transition-state theory on rev-vdW-DF2//r²SCAN+rVV10 predicts that the reaction MoOF4 → MoOF3* + F* at a full inhibitor layer of bis(dimethylamino)dimethylsilane (bound by SiMe2(NMe2)2 + H* → SiC4H12N* + C2H7N; 2.1 per nm²) on amorphous SiO2 film surface with an areal OH density of 4.1/nm² (1.45 nm² cell, gas at 10 Pa) (remark: not checked against measurements; from a constrained structure, not a true saddle; one patch of a glass that a learned potential made; the slab has a lower form; with estimated vibrations) has a log10 of the rate constant of the reaction from the adsorbed state in s⁻¹ (400 °C) of -0.2.